Relaxed structures from a DFT study of one Cl2 molecule in organosilicate glass (SiCOH) with one methyl group to each Si (modelled as Si22C22O33H66)

They can include metastable forms, forms that only their symmetry keeps from distorting, and reference structures, such as a clean host or a free molecule. Many lattices were held, and may come from another functional. Learned potentials proposed many of the starting structures, and made any amorphous part.

A cell of the film with one added Cl2 (22 C, 2 Cl, 66 H, 33 O and 22 Si atoms), relaxed in r2SCAN+rVV10:
145
Lattice="11.9226 0.101 -0.072 0.0994 11.7058 -0.0318 -0.0716 -0.0326 11.9666" pbc="T T T"
O 10.09 9.51 0.207
Si 4.648 0.82 0.647
Si 3.398 3.776 0.732
O 4.129 2.331 0.814
O 6.247 0.759 0.919
O 10.449 0.339 0.958
O 6.719 4.518 0.974
H 3.015 8.738 1.039
Si 11.613 1.475 1.056
H 0.419 5.374 1.062
H 3.814 7.151 1.114
H 4.773 8.635 1.116
H 8.239 7.405 1.238
O 10.939 2.92 1.367
Si 9.901 10.619 1.384
C 3.846 8.18 1.486
H 11.079 6.547 1.618
O 8.3 10.811 1.564
O 4.013 11.591 1.718
C 11.7 5.675 1.853
O 9.086 4.568 2.091
C 7.677 7.029 2.097
H 6.678 7.47 2.069
Si 7.118 0.159 2.172
Si 7.595 5.188 2.162
Si 10.647 4.22 2.296
H 2.696 5.453 2.339
H 1.423 11.666 2.298
C 0.898 0.96 2.449
H 1.734 1.667 2.435
H 8.634 2.055 2.444
C 3.166 4.47 2.414
H 0.42 5.839 2.768
H 11.73 9.82 2.817
H 4.136 4.596 2.91
C 10.658 10 2.944
H 2.527 3.846 3.047
H 8.163 7.402 3.008
C 7.961 1.496 3.1
O 6.173 11.051 3.104
Si 4.551 11.268 3.235
Si 3.775 8.314 3.328
H 10.19 9.059 3.252
H 0.423 1.026 3.433
H 7.247 2.209 3.524
O 6.897 4.673 3.546
H 1.345 7.913 3.609
O 3.843 9.911 3.729
H 10.517 10.723 3.756
H 8.553 1.07 3.917
H 4.575 1.906 3.877
O 10.916 3.805 3.855
O 5.106 7.599 3.964
C 2.259 7.612 4.132
H 2.299 6.521 4.169
C 4.146 1.016 4.358
H 3.082 1.206 4.525
Si 7.298 4.906 5.107
H 11.343 7.875 5.07
H 2.19 7.964 5.167
H 4.634 0.897 5.329
O 8.894 4.731 5.285
Cl 0.936 10.522 5.251
Si 10.34 4.008 5.363
O 6.982 6.46 5.468
Si 5.639 7.374 5.483
H 9.633 7.572 5.475
H 6.513 9.656 5.586
H 9.495 1.731 5.751
H 5.311 3.717 5.898
C 10.628 7.772 5.891
H 6.75 2.688 6.004
H 11.21 1.863 6.154
C 10.247 2.38 6.208
C 6.375 3.707 6.154
O 11.309 5.01 6.205
O 4.462 6.524 6.232
C 6.032 8.979 6.301
H 10.594 8.728 6.426
Cl 2.55 10.752 6.372
H 5.115 9.462 6.657
Si 11.109 6.407 7.024
H 6.709 8.833 7.148
H 6.478 3.956 7.215
H 9.994 2.502 7.267
H 2.369 4.545 7.469
H 11.254 11.526 7.534
H 3.764 1.125 7.553
H 3.967 3.821 7.739
H 0.675 0.725 7.777
Si 4.06 6.289 7.788
O 0.607 6.578 7.834
C 3.299 4.632 8.041
H 4.785 11.374 7.963
O 9.956 6.209 8.163
O 3.041 7.477 8.226
C -0.04 0.125 8.346
C 4.313 0.631 8.36
O 0.994 9.104 8.431
H 5.187 1.249 8.592
H 0.281 3.131 8.635
O 5.429 6.445 8.649
Si 1.499 7.59 8.736
H 9.173 10.932 8.767
H 11.345 0.89 8.957
H 3.06 4.482 9.1
O 7.82 7.324 9.253
H 5.749 9.583 9.319
Si 0.861 10.483 9.282
H 5.591 3.52 9.473
Si 9.366 6.892 9.512
C 0.166 3.526 9.649
H 0.439 4.584 9.612
H 11.029 3.564 9.842
H 7.314 3.715 9.826
Si 6.287 7.227 9.783
O 10.219 8.247 9.824
O 2.344 10.905 9.804
Si 3.268 0.46 9.869
C 9.073 10.859 9.855
O 2.414 1.832 10.05
H 8.053 10.527 10.074
C 5.624 8.899 10.164
H 9.097 0.157 10.309
C 6.334 3.525 10.276
H 4.557 8.857 10.403
C 1.455 7.163 10.53
O 11.826 10.232 10.479
Si 10.298 9.683 10.58
H 6.363 2.527 10.728
H 1.938 6.198 10.721
Si 1.209 2.586 10.841
H 9.025 4.786 10.787
C 9.539 5.74 10.934
H 0.44 7.135 10.935
H 6.143 9.335 11.026
O 4.26 0.245 11.136
H 10.596 5.523 11.116
O 6.259 6.303 11.121
H 2.014 7.918 11.095
Si 5.879 4.783 11.547
O 0.336 1.456 11.633
O 4.264 4.729 11.803
H 9.138 6.197 11.841
O 1.891 3.588 11.941

A cell of the film (22 C, 66 H, 33 O and 22 Si atoms), relaxed in r2SCAN+rVV10:
143
Lattice="11.9226 0.101 -0.072 0.0994 11.7058 -0.0318 -0.0716 -0.0326 11.9666" pbc="T T T"
O 4.592 4.738 -0.03
O 2.207 3.636 0.111
O 0.765 1.414 0.234
O 6.152 0.216 0.383
Si 4.568 0.59 0.459
O 4.411 2.193 0.492
Si 3.7 3.633 0.763
Si 10.07 10.589 0.825
O 7.003 4.596 1.066
H 3.004 8.745 1.115
O 8.456 10.631 1.074
O 10.56 0.353 1.2
H 4.583 7.946 1.183
H 3.106 6.996 1.368
Si 11.777 1.379 1.504
H 8.399 2.046 1.544
H 0.202 5.591 1.531
H 8.055 7.466 1.481
C 3.575 7.954 1.614
Si 7.281 11.617 1.6
H 10.432 8.317 1.73
H 11.935 9.243 1.653
O 11.129 2.836 1.8
O 4.068 11.664 1.797
C 10.865 9.31 1.885
C 7.847 1.486 2.304
O 9.313 4.646 2.3
Si 7.785 5.182 2.358
C 7.738 7.021 2.427
C 3.672 3.999 2.565
C 0.085 5.341 2.592
H 6.72 7.365 2.634
H 7.037 2.131 2.661
Si 10.768 4.102 2.744
O 6.381 10.85 2.741
H 3.313 5.012 2.768
H 1.372 11.399 2.795
H 10.76 9.557 2.947
C 0.852 0.689 3.006
H 4.692 3.939 2.962
H 1.064 5.039 2.974
H 11.7 6.35 3.05
H 8.531 1.309 3.142
H 3.043 3.295 3.12
H 1.691 1.365 3.2
H 8.383 7.407 3.224
Si 4.824 11.159 3.164
Si 3.642 8.278 3.432
O 7.045 4.518 3.657
O 4.087 9.834 3.696
H 0.236 0.652 3.91
H 1.222 8.559 3.855
O 4.8 7.329 4.099
H 5.097 1.683 4.167
O 10.749 3.574 4.29
C 2.048 8.022 4.334
H 1.788 6.96 4.378
C 4.647 0.744 4.504
H 3.61 0.952 4.788
H 11.529 7.578 5.173
Si 7.203 4.788 5.257
H 5.181 0.418 5.403
H 9.777 7.327 5.387
H 2.129 8.384 5.366
O 8.774 4.703 5.631
O 6.75 6.314 5.568
Si 5.389 7.195 5.613
H 6.373 9.428 5.619
Si 10.15 3.855 5.776
H 5.167 3.582 5.933
C 10.716 7.557 5.903
H 9.273 1.573 6.049
H 6.599 2.543 6.066
H 0.161 11.349 6.056
C 6.224 3.561 6.215
H 1.917 11.213 6.188
H 10.63 8.556 6.343
C 5.779 8.847 6.334
O 4.261 6.371 6.458
O 11.173 4.806 6.613
H 4.867 9.414 6.553
C 9.847 2.273 6.667
C 1.014 11.546 6.713
H 0.989 0.924 6.89
H 10.772 1.775 6.965
Si 10.999 6.309 7.228
H 6.298 3.795 7.282
H 6.366 8.743 7.251
H 3.756 1.184 7.565
H 9.268 2.468 7.577
H 2.262 4.37 7.825
Si 3.923 6.16 8.035
O 0.977 9.041 7.989
H 3.886 3.694 8.052
O 9.724 6.309 8.25
O 0.427 6.487 8.168
H 8.307 11.312 8.188
H 4.84 11.557 8.162
Si 0.843 10.627 8.3
C 3.212 4.5 8.354
C 4.224 0.778 8.468
O 2.901 7.332 8.497
H 4.983 1.494 8.802
Si 1.345 7.675 8.792
O 5.311 6.368 8.857
O 11.323 11.018 8.926
O 9.931 8.789 9.081
O 7.609 7.576 9.226
O 2.033 11.018 9.336
C 8.515 11.293 9.263
H 3.019 4.383 9.426
Si 9.208 7.354 9.382
H 5.208 9.494 9.404
H 6.018 3.699 9.505
H 8.524 0.623 9.636
Si 10.033 10.32 9.632
H 11.171 2.883 9.71
Si 2.979 0.476 9.792
H 0.198 4.277 9.761
H 7.645 10.866 9.774
Si 6.157 7.288 9.897
H 7.7 3.887 10.027
O 2.162 1.851 10.085
C 11.759 3.568 10.332
C 5.32 8.87 10.296
C 6.684 3.662 10.372
C 1.143 7.869 10.612
H 4.319 8.699 10.703
H 6.676 2.642 10.772
H 0.143 8.201 10.904
H 1.856 8.624 10.961
H 5.891 9.443 11.036
H 11.09 3.996 11.086
H 10.714 6.526 11.133
C 9.64 6.717 11.056
H 1.369 6.931 11.133
O 3.815 11.668 11.121
Si 1.219 2.564 11.206
O 6.389 6.404 11.246
O 10.281 10.218 11.235
H 9.117 5.781 11.274
Si 6.122 4.854 11.661
H 9.365 7.439 11.83

A cell of the film (22 C, 66 H, 33 O and 22 Si atoms), relaxed in r2SCAN+rVV10:
143
Lattice="11.9226 0.101 -0.072 0.0994 11.7058 -0.0318 -0.0716 -0.0326 11.9666" pbc="T T T"
O 4.593 4.737 -0.024
O 2.208 3.636 0.118
O 0.772 1.409 0.235
O 6.156 0.216 0.389
Si 4.571 0.589 0.461
O 4.412 2.191 0.495
Si 3.701 3.631 0.767
Si 10.068 10.585 0.818
O 7.008 4.59 1.064
H 2.992 8.737 1.111
O 8.456 10.623 1.079
O 10.559 0.349 1.19
H 4.609 8.019 1.186
H 3.183 6.991 1.349
Si 11.781 1.368 1.502
H 8.058 7.455 1.476
H 8.415 2.029 1.562
H 0.194 5.599 1.554
C 3.597 7.97 1.608
H 11.94 9.24 1.633
Si 7.281 11.609 1.607
H 10.44 8.312 1.718
O 11.139 2.825 1.807
O 4.069 11.663 1.799
C 10.872 9.305 1.87
C 7.85 1.475 2.317
O 9.315 4.629 2.302
Si 7.789 5.173 2.358
C 7.748 7.011 2.425
C 3.672 3.994 2.571
C 0.083 5.332 2.611
H 6.733 7.358 2.64
H 7.04 2.126 2.662
O 6.378 10.84 2.744
Si 10.77 4.087 2.752
H 3.311 5.006 2.775
H 1.369 11.374 2.785
H 10.772 9.552 2.934
C 0.852 0.663 3.001
H 4.692 3.935 2.969
H 1.064 5.026 2.983
H 3.043 3.289 3.124
H 11.698 6.331 3.084
H 1.693 1.335 3.201
H 8.522 1.295 3.165
H 8.4 7.397 3.216
Si 4.822 11.158 3.167
Si 3.644 8.281 3.428
O 7.046 4.512 3.657
O 4.079 9.838 3.704
H 1.22 8.547 3.833
H 0.234 0.623 3.904
O 4.802 7.335 4.098
H 5.108 1.683 4.164
O 10.743 3.555 4.296
C 2.046 8.016 4.319
H 1.791 6.953 4.363
C 4.653 0.747 4.503
H 3.617 0.96 4.787
H 11.53 7.588 5.176
Si 7.201 4.785 5.256
H 5.185 0.42 5.402
H 9.78 7.317 5.376
H 2.117 8.381 5.351
O 8.772 4.699 5.632
O 6.75 6.314 5.564
Si 5.389 7.195 5.612
H 6.369 9.43 5.622
Si 10.147 3.849 5.781
H 5.161 3.589 5.934
C 10.712 7.556 5.9
H 9.255 1.575 6.073
H 6.587 2.544 6.068
H 0.17 11.358 6.058
C 6.218 3.564 6.216
H 1.926 11.228 6.194
H 10.612 8.552 6.342
C 5.778 8.846 6.337
O 4.261 6.369 6.455
O 11.174 4.805 6.609
H 4.865 9.409 6.561
C 9.839 2.274 6.683
C 1.02 11.556 6.718
H 0.99 0.933 6.9
H 10.763 1.77 6.977
Si 11 6.307 7.223
H 6.292 3.799 7.283
H 6.369 8.74 7.253
H 3.747 1.186 7.565
H 9.269 2.479 7.596
H 2.264 4.367 7.821
Si 3.926 6.156 8.032
O 0.987 9.046 7.985
H 3.887 3.691 8.053
H 4.828 11.551 8.149
O 9.729 6.302 8.25
O 0.431 6.49 8.158
H 8.322 11.315 8.16
Si 0.846 10.63 8.301
C 3.212 4.498 8.352
C 4.22 0.774 8.462
O 2.905 7.33 8.496
H 4.987 1.484 8.792
Si 1.349 7.676 8.786
O 5.316 6.362 8.852
O 11.322 11.016 8.921
O 9.935 8.783 9.074
O 7.612 7.571 9.224
C 8.509 11.28 9.238
O 2.03 11.022 9.345
H 3.017 4.382 9.424
Si 9.212 7.349 9.379
H 5.207 9.485 9.4
H 6.016 3.692 9.505
H 8.498 0.605 9.631
Si 10.03 10.316 9.621
H 11.18 2.879 9.708
H 7.634 10.833 9.723
Si 2.982 0.476 9.794
H 0.199 4.278 9.771
Si 6.16 7.281 9.894
H 7.698 3.866 10.034
O 2.171 1.854 10.09
C 11.762 3.563 10.336
C 5.32 8.862 10.293
C 6.679 3.65 10.374
C 1.143 7.869 10.607
H 4.319 8.687 10.698
H 6.66 2.63 10.776
H 0.143 8.201 10.896
H 1.855 8.624 10.958
H 5.888 9.437 11.033
H 11.089 3.984 11.09
H 10.717 6.531 11.137
C 9.643 6.718 11.057
H 1.367 6.931 11.128
O 3.822 11.666 11.12
Si 1.223 2.562 11.21
O 6.393 6.396 11.242
O 10.268 10.219 11.225
H 9.121 5.781 11.277
Si 6.123 4.847 11.662
H 9.364 7.443 11.826

A cell of the film with one added Cl2 (22 C, 2 Cl, 66 H, 33 O and 22 Si atoms), relaxed in r2SCAN+rVV10:
145
Lattice="12.3945 -0.1529 0.0934 -0.1521 12.0076 0.1371 0.0972 0.1353 11.3159" pbc="T T T"
H 4.858 2.09 0.203
H 6.055 3.386 0.346
Si 0.132 5.335 0.379
H 11.105 10.896 0.52
C 5.335 11.02 0.529
H 1.15 0.456 0.629
C 5.031 3.097 0.596
Si 7.177 11.204 0.557
H 7.417 1.621 0.731
C 5.64 6.743 0.737
H 5.028 9.976 0.654
H 4.585 6.452 0.824
H 9.113 3.572 0.851
H 9.745 7.237 1.035
H 2.492 1.536 1.059
H 8.381 5.17 1.058
C 9.108 8.12 1.141
O 1.519 5.096 1.205
H 6.243 5.978 1.237
C 0.764 8.776 1.232
C 2 0.59 1.308
H 5.762 7.676 1.301
H 1.159 9.791 1.324
H 4.89 11.611 1.339
H 2.557 11.78 1.283
C 8.81 4.318 1.595
O 11.365 5.52 1.563
H 12.1 8.65 1.605
H 9.688 8.887 1.663
H 8.265 7.867 1.792
H 1.283 8.143 1.959
O 7.727 10.834 2.05
H 8.031 3.882 2.225
Si 4.703 3.191 2.405
Si 10.278 4.843 2.57
H 3.806 9.002 2.579
O 3.258 3.868 2.687
Si 2.1 4.983 2.706
H 9.165 1.537 2.791
Si 1.348 0.624 3.035
O 4.669 1.705 3.081
O 0.52 1.997 3.242
O 5.837 4.073 3.17
O 2.688 6.414 3.161
O 10.936 3.534 3.285
O 10.046 10.628 3.313
Si 8.511 11.191 3.417
O 0.211 11.372 3.392
C 8.64 0.999 3.588
H 7.613 1.38 3.633
O 9.946 5.949 3.715
C 3.856 8.931 3.671
O 0.962 4.548 3.766
H 11.617 8.074 3.773
H 4.819 9.344 3.986
O 2.545 0.513 4.14
Si 12.312 3.155 4.071
O 5.154 6.449 4.123
H 3.06 9.559 4.085
Si 3.698 7.175 4.189
Si 11.377 10.496 4.254
Si 5.988 5.098 4.418
Si 3.973 1.215 4.485
H 9.145 1.257 4.525
O 7.541 5.443 4.562
C 11.83 8.745 4.609
O 7.751 10.404 4.628
H 0.506 8.829 4.745
O 8.531 7.894 4.777
H 5.309 11.28 4.82
Si 8.875 6.311 4.881
C 5.099 0.057 5.352
O 3.655 2.535 5.381
H 11.278 8.372 5.476
O 11.071 11.318 5.644
H 5.983 0.587 5.726
O 3.135 7.046 5.704
Si 8.057 9.179 5.657
O 5.476 4.401 5.786
C 12.031 2.87 5.859
H 11.525 1.913 6.017
H 0.321 6.007 6.072
H 5.757 8.399 6.091
H 0.596 2.997 6.293
H 11.427 3.668 6.301
H 4.448 11.587 6.338
Si 4.248 3.577 6.479
C 9.474 5.889 6.57
O 9.292 9.621 6.624
H 9.534 4.804 6.704
C 6.589 8.792 6.684
H 8.676 0.637 6.769
O 3.056 4.62 6.832
H 10.456 6.319 6.783
Si 2.584 6.173 6.968
C 0.753 6.286 7.038
H 3.72 9.465 7.02
Si 10.253 10.885 6.991
H 6.241 9.674 7.231
H 8.781 6.276 7.327
H 0.446 7.314 7.268
H 6.853 8.042 7.435
C 9.398 0.277 7.51
Cl 1.875 0.725 7.463
H 10.02 1.122 7.823
H 4.872 1.59 7.781
H 0.338 5.636 7.815
H 2.188 9.772 7.858
C 4.863 2.668 7.965
C 3.262 9.615 8.001
O 11.339 10.393 8.089
H 5.877 2.981 8.225
H 6.368 5.718 8.238
O 3.261 6.772 8.317
H 3.676 10.528 8.443
H 8.681 11.937 8.521
H 4.225 2.845 8.836
Si 3.566 8.173 9.099
C 6.182 5.529 9.301
Cl 2.209 0.692 9.427
H 5.21 5.033 9.377
O 5.101 8.149 9.613
Si 11.293 9.885 9.633
H 6.952 4.837 9.661
O 9.989 8.931 9.822
O 0.257 9.184 9.762
H 0.647 3.736 10.009
O 7.67 7.761 10.1
H 11.317 3.98 10.189
H 7.571 1.37 10.322
Si 6.183 7.106 10.264
O 2.613 8.235 10.421
H 12.146 0.029 10.464
H 10.238 11.85 10.6
O 0.426 6.754 10.729
C 12.222 3.824 10.788
Si 1.047 8.26 10.841
Si 8.684 8.825 10.788
O 7.964 10.292 10.825
C 11.182 11.328 10.78
H 5.013 11.505 10.894
C 7.934 1.065 11.31
H 9.022 1.19 11.33
H 12.059 2.953 11.434
H 4.454 3.919 11.39

A cell of the film with one added Cl2 (22 C, 2 Cl, 66 H, 33 O and 22 Si atoms), relaxed in r2SCAN+rVV10:
145
Lattice="12.3945 -0.1529 0.0934 -0.1521 12.0076 0.1371 0.0972 0.1353 11.3159" pbc="T T T"
H 4.552 3.803 0.197
H 4.966 2.089 0.326
H 11.436 10.819 0.267
C 5.439 11.06 0.323
H 11.719 2.69 0.378
H 5.104 10.019 0.39
H 1.096 0.759 0.519
H 6.215 3.329 0.547
Si 0.025 5.185 0.522
Si 7.282 11.19 0.45
H 7.63 1.626 0.586
C 5.169 3.081 0.741
C 5.762 6.806 0.788
H 4.712 6.512 0.917
H 9.808 7.153 0.921
C 9.211 8.063 1.034
H 2.477 1.706 1.082
H 9.135 3.42 1.057
H 8.409 5.032 1.145
C 0.82 8.71 1.115
H 1.298 9.695 1.108
H 4.961 11.624 1.134
H 2.444 11.945 1.125
C 1.928 0.77 1.23
O 1.452 4.916 1.263
H 6.382 6.072 1.313
H 5.893 7.768 1.296
H 12.165 8.697 1.486
H 9.832 8.806 1.542
C 8.81 4.207 1.745
H 8.375 7.849 1.708
O 11.342 5.458 1.761
H 1.295 8.111 1.899
O 7.727 10.77 1.968
H 3.856 8.866 2.292
H 8 3.817 2.367
H 9.374 1.412 2.456
Si 4.753 3.185 2.53
O 3.271 3.812 2.733
Si 2.09 4.903 2.747
Si 10.22 4.816 2.757
Si 1.289 0.66 2.954
O 2.676 6.367 3.09
O 4.735 1.716 3.238
O 10.057 10.486 3.211
O 0.188 11.364 3.241
C 8.874 0.971 3.323
O 0.41 1.986 3.274
O 5.822 4.13 3.311
Si 8.567 11.153 3.295
H 7.892 1.447 3.432
C 3.889 8.911 3.386
O 10.888 3.593 3.601
H 11.742 8.029 3.614
H 4.868 9.312 3.67
H 3.118 9.616 3.716
O 9.759 5.98 3.785
O 0.987 4.5 3.854
O 2.508 0.499 4.025
Si 3.619 7.236 4.098
Si 11.41 10.427 4.13
H 9.498 1.206 4.192
Si 12.325 3.13 4.216
O 5.038 6.459 4.287
Si 3.875 1.206 4.541
C 11.908 8.688 4.47
Si 5.876 5.115 4.601
O 7.778 10.534 4.583
O 8.29 7.95 4.684
H 0.571 8.785 4.657
O 7.406 5.483 4.871
Si 8.734 6.411 4.968
H 5.058 11.19 5.102
H 11.324 8.287 5.303
O 3.438 2.505 5.422
C 4.906 0.064 5.537
O 2.892 7.338 5.547
O 11.089 11.228 5.532
Si 7.99 9.268 5.59
Cl 8.275 2.599 5.843
H 5.823 0.573 5.857
O 5.274 4.354 5.903
C 12.181 2.744 6.003
H 11.445 1.947 6.148
H 5.63 8.776 6.078
H 0.076 6.258 6.161
H 0.75 2.548 6.295
Si 3.887 3.682 6.446
O 2.732 4.821 6.411
O 9.312 9.53 6.505
H 11.873 3.617 6.586
C 9.484 6.223 6.637
H 4.216 11.738 6.566
C 6.521 9.026 6.661
H 9.887 5.214 6.776
Si 2.414 6.375 6.779
H 10.29 6.94 6.806
Si 10.356 10.717 6.9
H 8.713 0.337 7.021
C 0.616 6.586 7.056
H 0.361 7.635 7.24
H 3.828 9.699 7.312
H 6.306 9.917 7.26
H 8.737 6.393 7.422
H 6.703 8.206 7.364
C 9.566 0.028 7.632
Cl 7.832 3.242 7.671
H 10.149 0.919 7.879
H 0.262 6.003 7.913
H 2.166 9.688 7.924
O 11.501 10.087 7.873
C 4.039 2.963 8.136
O 3.309 6.763 8.085
C 3.219 9.622 8.216
H 3.27 2.192 8.258
H 5.015 2.5 8.309
H 6.474 5.577 8.363
H 9.011 11.615 8.699
H 3.872 3.72 8.907
H 3.447 10.478 8.861
Si 3.567 8.034 9.079
C 6.345 5.429 9.441
Si 11.439 9.689 9.453
H 5.448 4.826 9.584
O 5.101 7.991 9.589
O 0.321 8.882 9.628
O 10.057 8.875 9.705
H 7.204 4.861 9.819
O 7.7 7.773 10.029
H 7.842 1.303 10.196
H 0.371 3.51 10.204
H 0.095 11.875 10.209
Si 6.252 7.065 10.293
H 10.728 11.889 10.311
H 11.069 3.843 10.443
O 2.608 7.848 10.387
C 11.551 11.198 10.514
Si 8.771 8.792 10.697
O 8.1 10.278 10.742
H 5.177 11.595 10.684
O 0.315 6.56 10.816
Si 1.047 8.018 10.798
C 11.99 3.663 11.007
C 8.138 1.019 11.213
H 9.231 1.076 11.269

A cell of the film with one added Cl2 (22 C, 2 Cl, 66 H, 33 O and 22 Si atoms), relaxed in r2SCAN+rVV10:
145
Lattice="12.3945 -0.1529 0.0934 -0.1521 12.0076 0.1371 0.0972 0.1353 11.3159" pbc="T T T"
H 5.137 2.221 0.111
H 11.551 2.82 0.243
H 1.269 0.45 0.481
H 6.468 3.315 0.539
Si 12.317 5.142 0.546
H 11.141 10.83 0.467
C 5.436 11.195 0.501
Si 7.285 11.282 0.508
C 5.39 3.16 0.61
H 5.085 10.167 0.648
H 7.714 1.667 0.745
C 5.622 6.864 0.681
H 4.576 6.558 0.806
H 9.617 7.161 0.907
H 2.719 1.305 1.013
C 9.056 8.092 1.028
H 9.065 3.587 1.11
O 1.368 4.937 1.123
C 2.069 0.452 1.226
H 6.252 6.119 1.179
H 5.744 7.809 1.223
C 0.725 8.718 1.16
H 1.137 9.728 1.221
H 2.509 11.547 1.237
H 5.023 11.818 1.302
H 8.295 5.158 1.399
H 12.07 8.607 1.565
H 9.703 8.804 1.55
H 8.204 7.902 1.689
O 11.335 5.592 1.768
C 8.793 4.312 1.883
H 1.26 8.088 1.879
O 7.832 10.854 1.986
Si 4.801 3.218 2.348
O 3.265 3.734 2.385
H 8.075 3.841 2.557
Si 2.117 4.849 2.554
H 9.372 1.516 2.724
Si 10.292 4.865 2.793
H 3.972 9.118 2.817
Si 1.391 0.576 2.929
O 2.76 6.28 2.939
O 4.813 1.747 3.056
O 0.502 1.93 3.075
O 5.74 4.227 3.205
O 10.125 10.56 3.269
Si 8.614 11.192 3.357
O 0.294 11.308 3.388
C 8.816 1.002 3.513
H 7.801 1.417 3.543
O 11.004 3.558 3.457
O 1.109 4.416 3.741
H 2.437 9.256 3.689
H 11.876 8.049 3.835
C 3.467 8.894 3.763
O 2.607 0.571 4.013
Si 0.033 3.205 3.969
O 9.962 5.946 3.956
Si 3.526 7.097 4.128
O 5.079 6.593 4.186
Si 11.438 10.462 4.24
Si 4.03 1.237 4.409
H 9.314 1.244 4.457
Si 5.916 5.235 4.457
O 7.471 5.566 4.61
H 3.961 9.467 4.552
O 7.803 10.466 4.571
C 11.878 8.731 4.689
H 5.257 11.23 4.761
O 8.543 7.961 4.858
Si 8.818 6.373 5.024
H 0.481 8.865 5.051
C 5.107 0.039 5.286
O 3.704 2.549 5.321
H 11.173 8.335 5.426
O 2.829 6.761 5.548
H 6.03 0.521 5.627
O 11.087 11.323 5.596
Si 8.039 9.282 5.662
C 12.311 2.624 5.84
O 5.41 4.52 5.815
H 11.821 1.653 5.956
H 5.711 8.576 5.97
H 0.924 2.709 6.171
H 0.153 5.752 6.321
H 4.45 11.621 6.296
H 11.754 3.372 6.412
Si 4.276 3.548 6.471
C 6.515 8.937 6.619
C 9.317 5.96 6.747
O 9.235 9.745 6.665
H 8.847 0.819 6.764
O 3.039 4.483 6.949
H 9.471 4.881 6.865
Si 2.494 6.023 6.959
H 10.246 6.467 7.027
Si 10.287 10.948 6.968
H 3.63 9.673 7.119
C 0.677 6.077 7.225
H 6.166 9.821 7.161
H 6.028 2.176 7.432
H 0.36 7.103 7.446
H 6.717 8.167 7.37
C 9.545 0.408 7.502
H 8.552 6.271 7.467
H 10.225 1.208 7.811
C 5.065 2.545 7.803
H 1.988 9.676 7.792
C 3.052 9.656 8.048
O 11.383 10.396 8.034
H 4.452 1.678 8.065
H 0.362 5.449 8.065
O 3.292 6.802 8.139
H 6.244 5.782 8.183
H 8.96 0.1 8.378
H 3.28 10.568 8.611
H 5.26 3.116 8.711
Cl 1.744 1.81 8.859
Si 3.466 8.153 9.03
H 5.081 5.152 9.337
C 6.071 5.609 9.251
H 6.822 4.896 9.608
O 5 8.221 9.553
Si 11.305 9.838 9.561
O 9.962 8.94 9.724
O 0.218 9.056 9.669
H 12.22 3.633 10.026
O 7.593 7.854 9.976
Cl 2.489 3.206 10.053
Si 6.112 7.199 10.193
H 7.776 1.478 10.323
O 2.512 8.013 10.346
H 10.478 11.929 10.504
H 12.237 11.839 10.603
H 10.644 4.111 10.657
Si 8.654 8.857 10.687
C 11.316 11.264 10.731
O 0.241 6.673 10.756
Si 0.957 8.14 10.79
O 7.999 10.35 10.752
C 11.672 3.862 10.942
H 5.12 11.68 10.864
C 8.151 1.111 11.285
H 9.244 1.154 11.268
H 5.008 4.109 11.373
